First-principles data

| compound | case | method | ΔE_mix vs. isostructural 2D BiSbSeTe2 and 2D ScSbSeTe2 [meV atom⁻¹] |
|---|---|---|---|
| Sc3BiSb4Se4Te8 | isolated sheet | GGA-PBE | -4.914 |